Simulation summary

- w-Al0.75Sc0.25N with 12.5% Hf and 4.17% compensating vacancies on the cation sublattice, 0 GPa, Al28Sc12Hf6N48 quasirandom supercell, single configuration: LDA longitudinal sound velocity v33^D 7.31 km/s